Simulation summary

Cs2AgAsI6 (Fm-3m) was studied in r²SCAN+rVV10, where its number of electrons in occupied 5p states per Cs atom equals 6.0, its band center ε_5p − E_VBM of occupied Cs states equals -7.91 eV, its number of electrons in occupied 4d states per Ag atom equals 9.8, its band center ε_4d − E_VBM of occupied Ag states equals -3.67 eV, its number of electrons in occupied 4s states per As atom equals 2.0 and its band center ε_4s − E_VBM of occupied As states equals -10.59 eV.

Within r²SCAN+U, α-Na3UO4 is found to have a number of electrons in occupied 6d states per U atom of 1.7, a band center ε_6d − E_VBM of occupied U states of -3.84 eV, a number of electrons in occupied 5f states per U atom of 2.6, a band center ε_5f − E_VBM of occupied U states of -1.54 eV, a number of electrons in occupied 2p states per O atom of 4.9 and a band center ε_2p − E_VBM of occupied O states of -2.78 eV.

Within DFT-r2SCAN, orthorhombic Ag5ZnGa2 (Pbam, orthorhombic) is found to have a number of electrons in occupied 4d states per Ag atom of 9.8, a mean energy of the filled silver 4d states measured from the Fermi level of -5.24 eV, a number of electrons in occupied 3d states per Zn atom of 10, a mean energy of the filled zinc 3d states measured from the Fermi level of -7.80 eV, a number of electrons in occupied 4s states per Ga atom of 1.5 and a mean energy of the filled gallium 4s states measured from the Fermi level of -6.44 eV.

SrFeP2O7 (P21/c) was studied in r²SCAN+U, where its number of electrons in occupied 3d states per Fe atom equals 6.2, its band center ε_3d − E_VBM of occupied Fe states equals -3.24 eV, its number of electrons in occupied 3p states per P atom equals 1.1, its band center ε_3p − E_VBM of occupied P states equals -6.83 eV, its number of electrons in occupied 2p states per O atom equals 5.1 and its band center ε_2p − E_VBM of occupied O states equals -4.45 eV.

triclinic K2InVCl6 (P-1, triclinic) was studied in r²SCAN+U+rVV10, where its number of electrons in occupied 3p states per K atom equals 6.0, its band center ε_3p − E_VBM of occupied K states equals -13.09 eV, its number of electrons in occupied 5s states per In atom equals 1.9, its band center ε_5s − E_VBM of occupied In states equals -2.19 eV, its number of electrons in occupied 5p states per In atom equals 0.9 and its number of electrons in occupied 3d states per V atom equals 3.4.

Within DFT-r2SCAN, tetragonal La2Au4Al3Si (P-4m2, tetragonal) is found to have a number of electrons in occupied 3p states per Al atom of 2.3, a mean energy of the filled aluminum 3p states measured from the Fermi level of -3.06 eV, a number of electrons in occupied 3p states per Si atom of 2.9 and a mean energy of the filled silicon 3p states measured from the Fermi level of -3.73 eV.

Ca3Ag2Au (Cmmm) was studied in DFT-r2SCAN, where its number of electrons in occupied 4d states per Ag atom equals 9.9, its mean energy of the filled silver 4d states measured from the Fermi level equals -5.06 eV, its number of electrons in occupied 5d states per Au atom equals 9.8 and its mean energy of the filled gold 5d states measured from the Fermi level equals -4.72 eV.

orthorhombic MnNi2 (Cmcm, orthorhombic) was studied in DFT-r2SCAN, where its number of electrons in occupied 3d states per Mn atom equals 5.7, its mean energy of the filled manganese 3d states measured from the Fermi level equals -2.57 eV, its number of electrons in occupied 3d states per Ni atom equals 8.8 and its mean energy of the filled nickel 3d states measured from the Fermi level equals -2.12 eV.